Simulation summary

Q: What does HSE06 give for the Au_Si–S_Si complex in diamond cubic silicon (Fd-3m, no. 227) (charge +1, spin 1, about C3v symmetry, nucleus: Si with 4 Si at 2.35 to 2.36 Å, 7.7 Å from the atom with the most spin, mean of 6 alike) (remark: the ground state is unsure; the isotropic part lacks core polarization)?
A: The principal ²⁹Si hyperfine value (smallest in size) is -2.41 MHz, the principal ²⁹Si hyperfine value (middle in size) is -2.53 MHz and the principal ²⁹Si hyperfine value (largest in size) is -5.59 MHz.